Simulation summary

NbCuIn<sub>2</sub> in P4/mmm; MACE-MPA-0 (machine-learned potential); formation energy from the elements 0.04 eV/atom
SrCu<sub>2</sub>O<sub>4</sub> in I4<sub>1</sub>/a; r²SCAN0; calculated VBM–CBM gap 3.25 eV
Sr<sub>2</sub>CdO<sub>3</sub> in P-3m1; DFT-r2SCAN; lowest optical phonon frequency at Γ (imaginary shown as negative) 85.93 cm^-1; average lattice thermal conductivity at 300 K 5.064 W/mK; κ<sub>L</sub> (⊥ c, 300 K) 5.478 W/mK; κ<sub>ph</sub> ∥ c at 300 K 4.238 W/mK; directionally averaged lattice thermal conductivity at 300 K without isotope scattering 5.098 W/mK
zinc-blende MgTe; DFT-PBEsol; calculated smallest direct gap 2.345 eV [experimental value: band gap = 3.4 eV (zincblende, direct, low temperature)]
TeSe2 in C2, -1.6% uniaxial strain along [010]; HSE06+D3 (remark: doubtful: the k-points may have missed a band edge, or a crossing of bands); calculated VBM–CBM gap 1.61 eV
TaSbV<sub>2</sub>O<sub>10</sub> in Amm2; DFT-PBEsol; calculated smallest direct gap 1.797 eV
TiNb<sub>3</sub>C<sub>2</sub> in P3m1; DFT-HSE06; formation energy from the elements -0.68 eV/atom
W<sub>2</sub>Cr<sub>3</sub>Fe in Amm2; MACE-MPA-0 (machine-learned potential); polycrystalline shear modulus in the Voigt-Reuss-Hill approximation 90.53 GPa; Young's modulus E in the Hill approximation 241.9 GPa; Poisson's ratio ν<sub>H</sub> in the Hill approximation 0.336; longitudinal sound velocity v<sub>l</sub> (polycrystalline) 5.496 km s⁻¹; transverse elastic wave velocity in the polycrystal 2.731 km s⁻¹; Debye temperature from elastic constants 386.0 K
Cd2Zr3O8 in C2/m; DFT-HSE06 (remark: doubtful); directionally averaged hole effective mass (harmonic mean) 1.747 m_0
Hf2N2S in Immm, -3.6% uniaxial strain along [010]; DFT-r2SCAN; average volume per atom 16.2 Å3/atom
HgZn<sub>2</sub>S<sub>2</sub>Te in P3m1; Stillinger-Weber (force field) (remark: without LO-TO splitting); highest Γ-point phonon frequency 416 cm^-1
Y<sub>3</sub>TeS<sub>2</sub> in P-3m1; DFT-r2SCAN; average DOS within approximately ±0.2 eV of the Fermi level 0.511 states/eV per atom; isotropically averaged Drude plasma energy 4.065 eV; basal-plane Drude plasma energy ħω_p 4.278 eV; unscreened plasma frequency along c 3.601 eV; ρ × λ (directional average) 16.88 10⁻¹⁶ Ω m²; basal-plane ρλ 15.61 10⁻¹⁶ Ω m²